RPBE-D3(0) on r²SCAN+rVV10 geometries run on one Kr atom on free-standing monolayer h-BN with a four-atom hole (one N and its three neighbours) whose 6 rim atoms are replaced by O (remark: r2SCAN+rVV10 missed its lab check on the few such cases measured) finished: adsorption energy (in its physisorption well, negative if bound) = -0.116 eV
ωB97M-V//ωB97X-D3(BJ) run on gas-phase unimolecular decomposition of the SnH(NH2)2 cation to the SnH(NH2) cation and neutral NH2 (remark: not checked against measurements) finished: dissociation energy at 0 K = 3.45 eV
HSE06 on r²SCAN geometries run on amorphous In-Ga-Zn oxide (In:Ga:Zn = 5:1:3), O atom (bonded to 2 In and 1 Zn; to 3 In and 1 Zn without the defect; 2.76 Å from the defect) at an O vacancy (charge +2; the missing O was bonded to 3 In; nearest metals In at 2.3 Å, In at 2.6 Å, In at 2.6 Å, Zn at 2.9 Å and In at 2.9 Å) (remark: such values missed their lab check; a learned potential made the glass) finished: quadrupole coupling C_Q of ¹⁷O = 4.31 MHz
HSE06 on r²SCAN geometries run on a-InGaZnO4 (cooling rate 270 K/ps), Ga atom (neighbours O at 1.86, 1.87, 1.88 and 1.89 Å; nearest metal Ga at 3.10 Å; 4.35 Å from the defect) at an O vacancy holding one H (charge 0; as H on metal; the missing O was bonded to 2 In and 1 Ga; nearest metals In at 2.0 Å, Zn at 2.2 Å, Zn at 2.6 Å, Zn at 2.7 Å and Ga at 2.9 Å) (remark: not checked against measurements; a learned potential made the glass; it may ionize in a larger cell; this method's Ga and In couplings were 30 to 70% too small in two measured radicals; the isotropic part lacks core polarization) finished: isotropic ⁶⁹Ga hyperfine coupling = 43.9 MHz, principal ⁶⁹Ga hyperfine value (smallest in size) = 42.5 MHz, principal ⁶⁹Ga hyperfine value (middle in size) = 42.8 MHz, principal ⁶⁹Ga hyperfine value (largest in size) = 46.2 MHz
DFT-r2SCAN run on polar orthorhombic (Pca21) Hf0.5Zr0.5O2 with Gd on 6.25% of the cation sites and compensating vacancies on 1.56% of the O sites, (111) film at -1% biaxial strain, one quasi-random Hf15Zr15Gd2O63 cell, single domain, axis 1 the long one and 3 along the polarization as counted from fluorite (remark: not checked against measurements) finished: elastic constant C44 = 86 GPa, elastic constant C55 = 81 GPa, elastic constant C66 = 117 GPa
rev-vdW-DF2//r²SCAN+rVV10 run on bare Cu(111) slab, reaction Ru(EtCp)2 → Ru(EtCp)* + EtCp* (Ru(EtCp)2 = bis(ethylcyclopentadienyl)ruthenium) at a full inhibitor layer of trichloro(propyl)silane (bound by Si(nPr)Cl3 → SiC3H7Cl2* + Cl*; 2.0 per nm²), less one molecule per cell,, 1.48 nm² surface unit cell (remark: not checked against measurements; the inhibitors move aside, over an unknown barrier) finished: reaction energy (from the separated reactants to the adsorbed products) = -0.18 eV
DFT-r2SCAN run on low quartz (SiO2), V_O-N_O, charge -1, atom: O with 2 Si at 1.61 to 1.67 Å, 2.5 Å from the defect finished: Bader charge of O (ground state) = -1.62 e, change in the Bader charge of O (from the perfect crystal) = 0.00 e
PBE0-D3(BJ) run on the gas-phase reaction TiCp2HCl → TiCp2 + HCl (remark: not checked against measurements) finished: reaction enthalpy at 298 K = 185.2 kJ/mol, reaction entropy at 298 K and 1 bar = 166 J/(mol K)
ωB97X-D3(BJ) run on gaseous NbF4(NHMe)⁻, doublet, anion of: tetrafluoro(methylamido)niobium finished: zero-point energy = 1.679 eV
r²SCAN+rVV10 run on t-HfO2:Sr (P42/nmc) with 6.25% Sr on the cation sublattice and 3.12% charge-compensating V_O on the O sublattice, fully relaxed, single Hf30Sr2O62 SQS (remark: not checked against measurements; the tetragonal cell is distorted, and is tetragonal only on average) finished: computed band gap (counting any defect levels) = 4.8 eV
rev-vdW-DF2 run on H2O adsorbed at the Ni-terminated (100) face of δ-Ni2Si, with axes b < a < c (remark: this method missed its lab check) finished: adsorption energy (negative if bound) = -0.66 eV
B3LYP-D4/C-PCM run on the aqueous cleavage of the Si-N bond of Si(NHSiH3)F2-NHSiH3 (a cluster model of silicon nitride) by F⁻, 3 further explicit waters, etchant at 1 mol/L, associative path (remark: this method missed its lab check; ωB97M-V's Si-N barriers are far below those from measured etch rates) finished: Gibbs energy rise at 25 °C (between the two points that set ωB97M-V's barrier) = 51.5 kJ/mol
r²SCAN-D4//ωB97X-D3(BJ) run on gaseous Mn(CO)3, name: tricarbonylmanganese (remark: not checked against measurements) finished: vertical ionization energy = 7.53 eV, vertical electron affinity = 1.28 eV
harmonic transition-state theory on optB88-vdW//rev-vdW-DF2 run on the reaction Ti(CH3)Cl* → Ti(CH3)* + Cl* on Si-terminated C54-TiSi2(111) (remark: the same calculation in rev-vdW-DF2 missed its lab check on barriers) finished: log10 of the forward rate constant in s⁻¹ (200 °C) = 5.5, log10 of the forward rate constant in s⁻¹ (300 °C) = 6.9, log10 of the forward rate constant in s⁻¹ (400 °C) = 7.9, log10 of the backward rate constant in s⁻¹ (300 °C, per site at unit coverages) = 11.1
optB88-vdW//rev-vdW-DF2 run on CH3CHCH2 on W(110) (remark: the same calculation in rev-vdW-DF2 missed its lab check) finished: adsorption energy (negative if bound) = -1.68 eV, formation energy (against CH4(g) and H2(g)) = 1.12 eV
DD-RSH-CAM run on ordered Sc0.125Al0.875N [Cm, No. 8], Zr_Sc defect, alloy with an ordered atomic arrangement (remark: a lower state may be missing; this method missed its lab check on levels) finished: zero phonon line (hole capture at charge 0) = 5.36 eV, relaxation energy (hole capture at charge 0) = 0.78 eV, mean phonon energy (hole capture at charge 0) = 79 meV, lower bound on the Huang Rhys factor (hole capture at charge 0) = 9.9, classical barrier to nonradiative capture (hole capture at charge 0) = 6.73 eV, emission peak if radiative (hole capture at charge 0) = 4.58 eV